TaNb3Bi4 (Pmm2), at 3 GPa by PET-MAD-S 1.6+D3(BJ) (machine-learned potential) → volume 22 Å3/atom
cubic La2CuTiO6 (Fm-3m) by MACE-MPA-0 (machine-learned potential) → K0 183 GPa
trigonal GeSiCSn (P3m1), 16 GPa by SevenNet-0 (machine-learned potential) (remark: doubtful: it relaxed to a cell whose proportions differ from the given one's by over 8%) → volume 16 Å3/atom
rhombohedral HfZrC2 (R-3m) by DFT (PBEsol) → volume 12 Å3/atom
GaInO3 (R32) by BLYP → computed lowest direct bandgap 1.841 eV [lab value: GaInO3 (β-Ga2O3 type, C2/m): band gap 3.3 eV (approximate)]
CaZnAsI (Pmm2) by DFT (PBE) (remark: doubtful: it includes the strain energy of another functional's geometry) → ΔEf -0.8 eV/atom
orthorhombic PtSi2C2Sn (Imm2), uniaxial [100] strain of +2% by DFT (PBE) (remark: doubtful) → DOS near EF (about ±0.2 eV) 0.161 states/eV per atom
trigonal HfTa3C2N2 (P3m1), -2.4% axial strain along [0001] at fixed cross-section by RPBE → DOS near EF (about ±0.2 eV) 0.381 states/eV per atom
VZrS2Se2 (P-3m1) by DFT (PBE) → total magnetic moment per atom 0.2 μB per atom
SnS2, nanosheet, uniaxially strained by +2% along a shortest lattice vector by PBEsol0 → computed energy gap 2.9 eV
berlinite (AlPO4) (P3_221) by rSCAN → conduction-band effective mass 0.51 m_0
monoclinic SiCO4 (P2_1), biaxially strained by +1.2% in the (001) plane by DFT (PBEsol) → computed lowest direct bandgap 6.130 eV